Calculated properties

Q: What does harmonic transition-state theory on r2SCAN+rVV10//rev-vdW-DF2 give for the reaction [CH3][N]1[SiH2]2[N]([CH3])[C]12[CH3]* → cyclo[C(CH3)(NCH3)N(CH3)SiH2]* on Ni/Si-terminated NiSi(010) (axes b < a < c) (remark: the same calculation in rev-vdW-DF2 missed its lab check on barriers; a bond is so stretched that an adsorbate may be little more than its pieces; further bonds break past the saddle)?
A: The log10 of the forward rate constant in s⁻¹ (200 °C) is 6.6, the log10 of the forward rate constant in s⁻¹ (300 °C) is 7.9 and the log10 of the forward rate constant in s⁻¹ (400 °C) is 8.8.

Q: What does DD-r2SCAN give for Sc substituting for Al in rhombohedral AlLaO₃ (total spin moment of 1 μB in the +1 charge state and 0 μB in the 0 charge state)?
A: The mass-weighted displacement ΔQ between the charge states (+1/0) is 2.56 amu^½ Å and the largest displacement of an atom between the charge states (+1/0) is 0.20 Å.

Q: What does binary-encounter-Bethe (BEB) theory on G0W0 levels//ωB97X-D3(BJ) give for gaseous Ge(OH)(acac) (name: (acetylacetonato)(hydroxo)germanium) (remark: not checked against measurements)?
A: The electron energy at the peak of the ionization cross section is 78 eV.

Q: What does CCSD(T)//ωB97X-D3(BJ) give for gaseous ZnH(NHtBu) (name: (tert-butylamido)hydridozinc) (remark: not checked against measurements; the ion is at best metastable)?
A: The adiabatic electron affinity is -0.31 eV and the anion vertical detachment energy is 0.50 eV.

Q: What does r2SCAN+rVV10 give for the band of the bend of OH bonded to Si (mixed with the motion of the slab's own bonds; the 3rd highest in wavenumber of 3 such; one mode per cell) at the reacting site after the step O-H* + O-MoCl4* → (O)2MoCl3* + HCl (earlier: MoCl5 binds at O-H and loses Cl as HCl) on a-SiO₂ terminated by OH at an areal density of 4.1 nm⁻² (computational cell 1.5 nm² in area) (remark: such values missed their lab check in r2SCAN+rVV10; one small patch, and a learned potential made the glass; the product may have lower forms)?
A: The harmonic wavenumber is 815 cm-1.

Q: What does DD-PBE0 on HSE06 geometries give for Ag substituting for Si in 3C-SiC (3C polytype, charge -2, spin 1/2, about C3v symmetry, nucleus: Si with 4 C at 1.87 to 1.89 Å, 4.6 Å from the atom with the most spin, mean of 3 alike) (remark: the isotropic part lacks core polarization)?
A: The isotropic ²⁹Si hyperfine coupling a is -2.77 MHz and the axial ²⁹Si hyperfine coupling b (A∥ = a + 2b) is -0.81 MHz.

Task: estimate the optB88-vdW//rev-vdW-DF2 result for CH₃CHOH on Mo(110) in the presence of preadsorbed acac (2.3 ligands/nm²) (1.75 nm² cell, acac: acetylacetonate) (remark: the same calculation in rev-vdW-DF2 missed its lab check on clean surfaces; the layer has a lower arrangement that the search missed).
Answer: formation energy (against CH4(g), H2O(g) and H2(g)) 1.52 eV

Q: What does RPBE at r2SCAN's lattice give for the Be-H pair (Be(C)–Hᵢ) in diamond (C) (Cs-symmetric defect, net charge 0) (remark: may depend on the cell's size and k-points)?
A: The bond length H-C (at the defect) is 1.117 Å and the bond length Be-H (at the defect) is 1.240 Å.

Task: estimate the r2SCAN on HSE06 geometries result for Si substituting for Al in θ-Al₂O₃ (space group C2/m) (charge 0, spin 1/2, on the Al site with 4 O at a mean 1.77 Å, about C1 symmetry, nucleus: O with 3 Al at 1.77 to 1.85 Å, 3.22 Å from the atom with the most spin) (remark: this charge is never the stable one; in a test radical the isotropic part was over 25% off the all-electron value).
Answer: isotropic ¹⁷O hyperfine coupling a -47.5 MHz and axial ¹⁷O hyperfine coupling b (A∥ = a + 2b) -4.11 MHz

Task: estimate the r2SCAN molecular dynamics result for the recoil ejection of Si from the surface of rearranged form of amorphous Si3N4 with F and NH (kick along the outward normal to the Si atom, which has 4 Si-N bonds to the surface and lies 1.73 Å below the highest atom, 1.16 nm² cell at 0 K, one trajectory after a recoil of 18.44 eV) (remark: a learned potential made the glass).
Answer: greatest force pulling the Si back 11.62 eV/Å, rise of the Si at the greatest force 0.62 Å, angle of its flight from the normal (as the Si comes clear) 51 degrees, kinetic energy of its lateral motion (as the Si comes clear) 0.69 eV, kinetic energy of the slab (as the Si comes clear) 2.03 eV and largest displacement in the slab (as the Si comes clear) 1.16 Å

Task: estimate the DD-PBE0 on HSE06 geometries result for the N-N pair (N(O)–N(O)) in baddeleyite (ZrO₂) (charge +1, spin 1/2, on the O site with 3 Zr at a mean 2.09 Å and the O site with 3 Zr at a mean 2.09 Å, about C1 symmetry, nucleus: Zr with 6 O at 2.06 to 2.29 Å and 1 N at 2.21 Å, 2.21 Å from the atom with the most spin) (remark: the isotropic part is numerically unsure by about 3 MHz; the isotropic part lacks core polarization).
Answer: isotropic ⁹¹Zr hyperfine coupling a 4.42 MHz

Q: What does r2SCAN give for substitutional Mn (for Al) at the NiAl/wurtzite-AlN (110)/(000-1) coincidence interface, AlN N-terminated (energetically preferred site, 0.93 nm² of interface per solute atom, 8:11 surface cells matched at 12.4°, mismatch strain of 3.7% and -2.7% taken up by AlN) (remark: an idealized interface, with no sites tried inside the AlN)?
A: The shortest Mn-N distance from the solute is 2.22 Å, the shortest Mn-Ni distance from the solute is 2.36 Å, the shortest Mn-Al distance from the solute is 2.62 Å, the Bader charge of the Mn solute is 0.85 e, the Hirshfeld magnetic moment of the Mn solute is 3.86 μB and the Voronoi volume of the Mn solute is 12.3 Å³.